First-principles data

compound	case	functional	remark	Δ(2γ_int) per solute atom in the Rice-Wang model, solute in the as-cleaved position (negative = embrittling) [eV]	W_sep(segregated) − W_sep(clean), as-cleaved solute position [J/m²]
Sn solute at the Σ11 (113)/[1-10] symmetrical tilt grain boundary of bcc Mo	one impurity atom per 0.99 nm²	DFT-r2SCAN	only its sign was checked against measurements	-1.16	-0.19